[r²SCAN] monoclinic ScTi3Ni3Pt9 in C2/m, No. 12: density = 15.25 g/cm³, energy above competing phases = 38 meV/atom, cohesive energy = 6.07 eV/atom, states at Fermi level = 0.41 per eV per atom
[rev-vdW-DF2] trigonal Bi2Pd3S6 in P-3m1, No. 164: density = 6.54 g/cm³, energy above competing phases = 77 meV/atom